compound; space group; system; functional; result
Ni2Ge; #194; uniaxial strain ε = +1.6% along [11-20]; LDA; density of states within about 0.2 eV of the Fermi level 0.622 states/eV per atom
PtNi2Sn4; #166; -; mTASK; density of states within about 0.2 eV of the Fermi level 0.298 states/eV per atom
CrAu4; #87; magnetic moments in a 120° spiral; HSE06; magnetic moment 0.00 μB/atom
Nb2Rh3; #71; -; r²SCAN; volume 15.4 Å³/atom